First-principles data

Compound	Space group	Case	Theory	Phonon thermal conductivity along the a axis [W/m-K]	Lattice thermal conductivity κl in the b direction [W/m-K]	κL,c [W/m-K]
monoclinic NbS₄	C2/c	at 600 K	r2SCAN+rVV10	5.5	0.53	0.66